Simulation summary

| crystal | symmetry | method | remark | ω_max(Γ) [1/cm] |
|---|---|---|---|---|
| YNbN2O | Pmc21 | DFT (PBEsol) | without LO-TO splitting | 851 |
| Cd3Zn2Te5 | Cm | bond-order (force field) | without LO-TO splitting | 233 |